Simulation summary

An O atom (neighbours Zn at 1.89 Å (which has 4 O), Zn at 1.90 Å (4 O), In at 2.08 Å (5 O); 3.85 Å from the defect) at an O vacancy holding one H (charge -1; as H on metal; the missing O was bonded to 3 In and 1 Ga; nearest metals Ga at 2.0 Å, Ga at 2.2 Å, In at 2.3 Å, In at 2.3 Å and In at 2.9 Å) in amorphous InGaZnO4 was studied in r2SCAN ΔSCF (remark: not checked against measurements; a learned potential made the glass; metals trap two of the electrons, and in HSE06 such forms are almost never as stable as charge +1; includes a lasting rearrangement of the glass; without the cell's charged background, about 0.2 eV higher per unit of positive charge), where its ΔEB(O 1s) with respect to the pristine-film O average equals -0.37 eV.
a single Mo atom adsorbed on clean TiN(111) with Ti as the outermost layer (prior to any reaction with the substrate) was studied in r2SCAN+rVV10 (remark: this method missed its lab check; the program warned about an electronic state; the slab's magnetism may be an artefact), where its −E_ads, relative to the free atom (positive for stable adsorption) equals 3.98 eV.
the gas-phase reaction AlH2(NHtBu) → AlH + tBuNH2 was studied in transition-state theory on ωB97M-V//PBE0-D3(BJ) (remark: not checked against measurements), where its log10[k∞(200 °C)/s⁻¹] equals -18.4, its log10[k∞(300 °C)/s⁻¹] equals -12.8 and its log10[k∞(400 °C)/s⁻¹] equals -8.9.
The etch step (*O)3SiCl + Cl2(g) → (*O)2SiCl2 + *OCl (Cl2 breaking the Si-O back bond) on amorphous SiO2 with a surface OH concentration of 4.1 × 10¹⁴ cm⁻² (at the silicon atom originally bound to oxygen at 1.61, 1.63 and 1.64 Å and to chlorine at 2.01 Å, with the 1.64 Å bond being cleaved, 1.45 nm² slab model) was studied in HSE06-D3(BJ)//r2SCAN+rVV10 with a ωB97M-V cluster correction (remark: not checked against measurements; one patch of a glass that a learned potential made; one site of one small amorphous model; the surface is metastable, as it has a lower form), where its adsorption energy E_ads before reaction (negative = exothermic) equals -0.48 eV and its product energy minus the sum of the isolated reactant energies equals 0.36 eV.
A free-standing 1.12 nm thick (110) film of Mo in Im-3m (5 atomic layers, with 7.1 Cl atoms/nm² adsorbed in an ordered layer on the top face, 300 K, current along [001]) was studied in r²SCAN (remark: not checked against measurements; the adsorbed atoms are so close that they probably repel and overlap), where its ballistic conductance per width G/W at -0.2 eV relative to the Fermi level equals 14.8 G₀/nm, its ballistic conductance per width G/W at -0.1 eV relative to the Fermi level equals 13.5 G₀/nm, its ballistic conductance per width G/W at +0.1 eV relative to the Fermi level equals 13.3 G₀/nm and its ballistic conductance per width G/W at +0.2 eV relative to the Fermi level equals 15.4 G₀/nm.
Zr(NEtMe)4 adsorbed on amorphous Al2O3 with 7.2 OH per nm² (coverage 0.45 per nm², reacted: ZrC12H33N4 (with H from the surface, on O)) was studied in rev-vdW-DF2//r2SCAN+rVV10 (remark: not checked against measurements; one small patch, and a learned potential made the glass; the surface is metastable, as it has a lower form; other products may be lower), where its reactive adsorption energy from the gas (negative if exothermic) equals -2.30 eV.
the Al(CH2CHCH2)(N(CH3)2)2 adsorbate on the Al/Ir-terminated IrAl(110) slab was studied in rev-vdW-DF2, where its ZPE change on adsorption equals 0.08 eV, its Bader charge on the adsorbate (net) equals -0.04 e, its ΔWF on adsorption, 1.79 nm² per adsorbate equals -0.98 eV and its largest harmonic frequency of the adsorbed species equals 3047 1/cm.
Within ωB97M-V/SMD//B3LYP-D4 with no outer waters, the aqueous conversion of [Cu(C6H12NO4)(H2O)] (roughly tetrahedral, singlet, ligand bound by 1 alcohol OH, 1 amine N and 1 carboxyl O, protonated at alcohol O and coordinated alcohol O) to [Cu(C6H12NO4)(H2O)2] (tetrahedral, singlet, ligand bound by 1 amine N and 1 carboxyl O, protonated at alcohol O ×2) (balanced by liquid water; ligand, in any protonation state: bicinate) (remark: not checked against measurements) is found to have a standard-state Gibbs free energy change (25 °C) of 25.5 kJ mol⁻¹.
V_O near the Al2O3/GaN(0001) interface (Ga-face (0001) GaN/a-Al2O3 interface 1, site 3.6 Å into the Al2O3, bonded to 3 Al) was studied in HISS (remark: one site in one model; a metastable level in HSE06; the same calculation in HSE06 missed its lab check), where its thermodynamic charge transition level ε(+1/0) referenced to the GaN valence band maximum equals 3.18 eV.
Ru(PF3)5(a) → Ru(PF3)4(a) + PF3(a) on oxygen-precovered ruthenium (0001) at 7.5 O nm⁻² (simulation cell of 1.59 nm² in the surface plane) was studied in rev-vdW-DF2, where its transition-state Ru–P bond length for the bond being broken equals 3.21 Å, its magnitude of the imaginary frequency at the transition state in the rigid-slab approximation equals 55 1/cm, its net Bader charge of the adsorbate at the transition state equals 0.42 e and its ΔE_ZPE‡ for the forward reaction equals -0.03 eV.
Within CCSD(T)//ωB97X-D3(BJ), gaseous Ga(dmae) (name: (2-dimethylaminoethoxo)gallium) (remark: not checked against measurements) is found to have a vertical IP of 7.99 eV and an adiabatic ionisation energy of 7.54 eV.
Within r2SCAN+rVV10, the etch step HF(g) → F (on 1 Hf) + H (on 1 O) (HF splitting its H-F bond, starting over Hf and O) on amorphous HfO2 with 6.7 OH per nm² (1.19 nm² cell) (remark: not checked against measurements; one patch of a glass that a learned potential made) is found to have an E_ads before reaction (negative = bound) of -0.88 eV and a reaction energy with the separated reactants as the zero of energy of -1.10 eV.
Within PBE0-D3(BJ)//ωB97X-D3(BJ), the gas-phase dissociative ionization e⁻ + SnMe(OMe)3 → SnMe(OMe)2⁺ + OCH3 + 2 e⁻ (remark: not checked against measurements) is found to have a thermodynamic threshold energy at 0 K of 10.06 eV.
Within r2SCAN + T-matrix and Boltzmann transport, Fe at an interstitial site (Fe(i)) in rutile SnO2 (defect density 1e20 cm-3, +3 charge state, 5 unpaired spins, 300 K, BTE-RTA, electron-phonon scattering not included) (remark: this method missed its lab check on dopants that give free carriers; the defect's scattering is probably a little low; leaves out scattering by the defect's spin or reorientation) is found to have a frequency at which the cumulative κL reaches 50% of its total of 2.2 THz and a phonon mean free path (MFP) at which cumulative κ reaches 50% of the total of 82 nm.
The reaction C5H7O2* + H2O → Hacac + OH* at a full inhibitor layer of acetylacetone (enol) (bound by Hacac + OH* → C5H7O2* + H2O; 2.0 per nm²) on amorphous TiO2 with 4.1×10¹⁴ OH/cm² (supercell area 1.46 nm², p_gas = 10 Pa) was studied in transition-state theory on ωB97M-V//r2SCAN+rVV10 (remark: r2SCAN+rVV10 missed its lab check on layers' densities and losses; one patch of a glass that a learned potential made), where its Arrhenius parameter Ea for the rate constant from the adsorbed state at 250 °C equals 0.66 eV, its log10 of the rate constant from the adsorbed state in s⁻¹ at 250 °C equals 5.7, its log10(k_rev/s⁻¹) at 250 °C equals 11.7, its −kB d ln k_des/d(1/T) of the gaseous product at 250 °C equals 0.78 eV, its common logarithm of k_des in s⁻¹ for the volatile product at 250 °C equals 10.9 and its log10 of the reactive uptake coefficient at 250 °C equals -6.0.
Within r²SCAN, an O vacancy complexed with Al replacing Ge (VO–AlGe) in argutite (GeO2) (charge +1, atom: O with 2 Ge at 1.80 to 2.04 Å and 1 Al at 1.83 Å, 1.8 Å from the defect) is found to have a ground-state Bader charge of O of -1.38 e and a defect-induced change in the Bader charge on oxygen of -0.09 e.
Within LAK, orthorhombic PtSi in Pnma (r2SCAN structure, axes b < a < c) (remark: the lattice has imaginary phonons at 295 K in one or more functionals) is found to have a ⟨vF⟩ of 8.26 ×10⁵ m/s.
Within r2SCAN+rVV10, pseudomorphic Ni on Pd(111) (1 monolayer) (remark: the slab's magnetism may be an artefact) is found to have a work function (WF) of 5.15 eV, a shortest distance between the first layer and substrate Pd atoms of 2.55 Å, an average Bader charge of the first-layer atoms of 0.15 e, a top-layer spin magnetic moment per atom (Hirshfeld, absolute value) of 0.94 Bohr magnetons and a surface-layer d-band centre with respect to the Fermi level of -1.50 eV.
Al/Ni-terminated NiAl(110): Al(Me-amd)(C2H5)2* -> Al(C2H5)2* + Me-amd* (Me-amd: N,N'-dimethylacetamidinate) was studied in rev-vdW-DF2 (remark: this method puts whole depositions too far uphill), where its reaction energy with each species adsorbed separately equals 0.12 eV.
monoclinic P21/c ZrO2 co-doped with In (6.25%) and Ta (6.25%) on the cation sublattice (zero stress, one Zr28In2Ta2O64 special quasirandom structure (SQS)) was studied in r²SCAN (remark: not checked against measurements), where its energy referenced to the polar Pca21 structure equals -43.9 meV per formula unit.
the gas-phase dissociative ionization e⁻ + PPhCl2 → PCl2 + Ph⁺ + 2 e⁻ was studied in r2SCAN-D4//ωB97X-D3(BJ) (remark: not checked against measurements), where its thermodynamic threshold energy at 0 K equals 11.34 eV.
the gas-phase protolysis CuI + N2H4 → Cu(NH2NH) + HI was studied in PW6B95-D3(BJ)//ωB97X-D3(BJ) (remark: the same calculation in ωB97M-V missed its lab check on transition metals' reaction enthalpies), where its enthalpy change from reactants to products at 298 K equals 185.9 kJ mol⁻¹.
A Ga atom (bonded to 4 O; 3.40 Å from the defect) at interstitial H (charge +1; as a hydroxyl; nearest metals Zn at 2.3 Å, Zn at 2.4 Å, Ga at 2.5 Å, Zn at 2.5 Å and Zn at 2.6 Å) in amorphous Ga-Zn oxide (Ga:Zn = 1:2) was studied in r²SCAN (remark: not checked against measurements; a learned potential made the glass; without the cell's charged background, about 0.2 eV higher per unit of positive charge; with the core hole its sign may differ), where its initial-state Ga 1s core-level shift (CLS) from the mean Ga binding energy in the defect-free film equals -0.02 eV and its initial-state contribution to the Ga 1s binding energy shift, referenced to the same atom with no defect present equals 0.05 eV.
Within r²SCAN, Sn-doped polar orthorhombic (Pca2_1) ZrO2 with Sn on 6.25% of the cation sites and uncompensated vacancies on 3.12% of the O sites (unstressed, a single quasi-random Zr30Sn2O62 supercell, uniform P reversal in which polar and spacer layers trade places) (remark: the same calculation in r2SCAN+rVV10 missed its lab check; real films switch at far lower fields) is found to have a homogeneous-switching coercive field from the path's steepest slope, forward of 8.0 MV/cm and an Ec,int from the path's maximum slope, backward direction of 3.5 MV/cm.